tetragonal Al₃PAs₂ (No. 119), (100) facet, d_slab = 5.9 Å / DFT-HSE06 / calculated band gap 0.91 eV